Calculations on ZnEt2 adsorbed on TiN(111), with a full layer of O in the places of the next N (coverage 0.68 per nm², intact) with r2SCAN+rVV10 (remark: an idealized termination) yield a min. nonbonded d(Zn···Ti), Zn in adsorbate, Ti in surface of 4.08 angstrom and a maximum change in Zn–C bond length upon adsorption of 0.010 angstrom.